We ran EAM (force field) on Fe3Ni2 in P4/mmm (+1.6% strain applied along the [100] axis) and found that its volume is 10.6 Å3/atom.

When Ni2AuCuIn8 in P422 is calculated with DFT (r2SCAN), the bulk modulus K is 84 GPa.